BaBi2O6 (space group Fddd), (010) slab, 4.0 Å film / DFT (PBEsol) / electron affinity 5.28 eV
CaSn2Te3 (space group Immm), (001) slab, 13.4 Å film / r²SCAN+SOC / electron affinity 4.53 eV
AgCd2GaSe4 (space group I-42m), (100) surface, 9.0 Å film / DFT (LDA) / electron affinity 4.99 eV
CsI2Br (space group Pnma), (001) surface, 14.5 Å film / DFT (PBEsol) / electron affinity 4.03 eV